Formula & Symmetry & Functional & Result & observed \\
\hline
orthorhombic MgGa$_2$SiN$_4$ & Pmn2$_1$ & DFT (r2SCAN) & crystallographic density D$_x$ 4.69 g/cc; formation energy ΔE$_{cp}$ relative to the most competing phases 6 meV per atom; cohesive energy E$_c$ 4.91 eV/atom & - \\
tetragonal lead titanate & P4mm & DFT (r2SCAN) & m$_e$* 1.12 m0 & - \\
DyPd2Cd & Fm-3m & a learned potential, at 300 K with vibrations, on a structure that the potential relaxed and DFT didn't & MLIP atomic volume at 300 K with phonon contributions 18.90 Å^3/atom & - \\
calcite CaCO3 & R-3c & DFT (r2SCAN) & crystallographic density D$_x$ 2.71 g/cc; formation energy ΔE$_{cp}$ relative to the most competing phases -223 meV per atom; cohesive energy E$_c$ 6.08 eV/atom & density 2.7 g/cm³ (calcite (Iceland spar), 290 K), cohesive energy 2850 kJ/mol (standard enthalpy of atomisation) \\